HSE gives LiCu3ZrTe4 [P-43m, cubic] a lattice constant a of 6.203 Å, a density of 5.561 g/cm³, a mean distance to the nearest neighbour of 2.682 Å, a shortest distance from Li to its first shell of neighbours of 2.675 Å and a longest distance from Li to its first shell of neighbours of 2.675 Å.
r²SCAN predicts that CuNbO3 [P21/c, monoclinic] (biaxial ε∥ = -0.8%, (100) plane) has a lattice constant a of 5.697 Å, a lattice constant b of 5.086 Å, a lattice constant c of 7.628 Å, a density of 6.167 g/cm³, a mean distance to the nearest neighbour of 1.919 Å and a shortest distance from Nb to its first shell of neighbours of 1.891 Å.
GGA-PBEsol gives Co8NiAg [P3m1, trigonal] a lattice constant a of 2.509 Å, a lattice constant c of 20.27 Å, a density of 9.584 g/cm³, a mean distance to the nearest neighbour of 2.419 Å, a shortest distance from Ni to its first shell of neighbours of 2.451 Å and a longest distance from Ni to its first shell of neighbours of 2.509 Å.
GGA-PBEsol gives AlMn [P4/mmm] (+2.4% biaxial strain in the (001) plane) (remark: not the ground state) a lattice constant a of 2.857 Å, a lattice constant c of 3.098 Å, a density of 5.380 g/cm³, a mean distance to the nearest neighbour of 2.546 Å, a shortest distance from Al to its first shell of neighbours of 2.546 Å and a longest distance from Al to its first shell of neighbours of 2.857 Å. Measurements on unstrained AlMn (τ (L1_0), P4/mmm) find a density of 5.2 g/cm³. Measurements on unstrained AlMn (τ, tetragonally distorted CsCl type, P4/mmm) find a = 2.77, c = 3.54 Å.
r²SCAN gives L12 MnPt3 a lattice constant a of 3.912 Å, a density of 17.75 g/cm³ and a mean distance to the nearest neighbour of 2.766 Å. When it is measured, a = 3.9 Å (cP4).
GGA-PBEsol predicts that Ce2ZrO6 [P-3m1, trigonal] has a lattice constant a of 3.758 Å, a lattice constant c of 9.085 Å, a density of 6.988 g/cm³ and a mean distance to the nearest neighbour of 2.243 Å.
r²SCAN predicts that Sc3RhPd2Ga3 [P-62m] has a lattice constant a of 7.326 Å, a lattice constant c of 3.272 Å, a density of 7.203 g/cm³ and a mean distance to the nearest neighbour of 2.686 Å.
GGA-PBEsol predicts that K2MnCl4Br2 [I4/mmm] (+1.2% uniaxial strain along [001]) has a lattice constant a of 6.887 Å, a lattice constant c of 9.931 Å, a density of 3.065 g/cm³, a mean distance to the nearest neighbour of 2.557 Å, a shortest distance from Br to its first shell of neighbours of 2.438 Å and a longest distance from Br to its first shell of neighbours of 2.438 Å.
GGA-PBEsol gives ScIn2Ga2N5 [Imm2] a lattice constant a of 3.360 Å, a lattice constant b of 3.367 Å, a lattice constant c of 23.89 Å, a density of 5.951 g/cm³ and a mean distance to the nearest neighbour of 2.031 Å.
r²SCAN gives BaAl2NbO6 [I-42m, tetragonal] (under 4 GPa pressure) a lattice constant a of 5.201 Å, a lattice constant c of 7.660 Å, a density of 6.093 g/cm³, a mean distance to the nearest neighbour of 2.006 Å, a shortest distance from O to its first shell of neighbours of 1.915 Å and a longest distance from O to its first shell of neighbours of 2.087 Å.
HSE06+D3 gives W3Se3S2Te [Cm, monoclinic] a lattice constant a of 5.643 Å, a lattice constant b of 9.777 Å, a lattice constant c of 6.888 Å, a density of 8.940 g/cm³, a mean distance to the nearest neighbour of 2.468 Å and a β of the conventional cell of 106.6 °.
r²SCAN predicts that NbAl6 [C2/m] (-0.8% uniaxial strain along [001]) has a lattice constant a of 9.568 Å, a lattice constant b of 2.846 Å, a lattice constant c of 8.490 Å, a density of 3.715 g/cm³, a mean distance to the nearest neighbour of 2.764 Å and a shortest distance from Nb to its first shell of neighbours of 2.789 Å.
r²SCAN predicts that rock-salt ScSe [Fm-3m] has a lattice constant a of 5.469 Å, a density of 5.032 g/cm³, a mean distance to the nearest neighbour of 2.735 Å, a shortest distance from Sc to its first shell of neighbours of 2.735 Å and a longest distance from Sc to its first shell of neighbours of 2.735 Å. In experiments on it, a = 5.398 Å (NaCl type, 298 K).
r²SCAN gives Ti6Y2N [P-3m1, trigonal] (under 3 GPa pressure) a lattice constant a of 6.316 Å, a lattice constant c of 4.762 Å, a density of 4.835 g/cm³, a mean distance to the nearest neighbour of 2.281 Å, a shortest distance from Y to its first shell of neighbours of 3.067 Å and a longest distance from Y to its first shell of neighbours of 3.161 Å.
r2SCAN+rVV10 predicts that NbSn3S2Se6 [P2/m, monoclinic] (uniaxial strain ε = -0.5% along [001]) has a lattice constant a of 6.119 Å, a lattice constant b of 3.701 Å, a lattice constant c of 13.21 Å, a density of 5.479 g/cm³, a mean distance to the nearest neighbour of 2.607 Å and a shortest distance from S to its first shell of neighbours of 2.574 Å.
r²SCAN predicts that WNb2Ge2Si4 [C2/m, monoclinic] (uniaxial strain ε = +1% along [001]) has a lattice constant a of 12.86 Å, a lattice constant b of 3.283 Å, a lattice constant c of 8.229 Å, a density of 7.798 g/cm³, a mean distance to the nearest neighbour of 2.657 Å and a shortest distance from W to its first shell of neighbours of 2.657 Å.